At the r2SCAN+D3(BJ)-ATM+SOC level, triclinic AgLi3Cs2Cl4I2 in P1 (remark: doubtful: it includes the strain energy of another functional's geometry) shows an alloy formation enthalpy from the P21/m parent compounds CsLi2Cl2I and CsAg2Cl2I of 5.926 meV/atom.